According to r²SCAN, Al2BiLaO6 [R32, No. 155] (+1% biaxial strain in the (0001) plane) has a strain normal to the (0001) plane of -0.466 %.

According to r2SCAN+D3(BJ), Zr2Hf3S3Se7 [P3m1, No. 156] (+0.75% biaxial strain in the (0001) plane) has a strain normal to the (0001) plane of -0.352 %.

According to GGA-PBE, AlYO3 [R-3c, No. 167] (-1% biaxial strain in the (0001) plane) has a strain normal to the (0001) plane of 0.491 %.

According to PBE+D3(BJ), Mo4S4Se3Te [P3m1, No. 156] (+1.5% biaxial strain in the (0001) plane) has a strain normal to the (0001) plane of -0.542 %.

According to GGA-PBE, Zn3MgSe4 [P3m1, No. 156] (+3% biaxial strain in the (0001) plane) has a strain normal to the (0001) plane of -1.839 %.

According to GGA-PBEsol, Au2In3Sb [R3m] (-2.25% biaxial strain in the (0001) plane) has a strain normal to the (0001) plane of 3.356 %.

According to GGA-PBE, TaSiC2 [P3m1, No. 156] (+3% biaxial strain in the (0001) plane) has a strain normal to the (0001) plane of -1.814 %.

At the r²SCAN level, Ga4C [R-3m, No. 166] (+0.5% biaxial strain in the (0001) plane) shows a strain normal to the (0001) plane of -0.231 %.

According to rVV10, h-BN [P63/mmc, No. 194] (-2.4% biaxial strain in the (0001) plane) has a strain normal to the (0001) plane of -0.411 %.

According to GGA-PBEsol, AlGa3P3As [R3m, No. 160] (+3% biaxial strain in the (0001) plane) has a strain normal to the (0001) plane of -1.346 %.

According to rev-vdW-DF2, MoW3S4Te4 [P3m1, No. 156] (+1% biaxial strain in the (0001) plane) has a strain normal to the (0001) plane of -0.549 %.

At the GGA-PBEsol level, AlGa3In2As6 [P3m1, No. 156] (-0.5% biaxial strain in the (0001) plane) shows a strain normal to the (0001) plane of 0.248 %.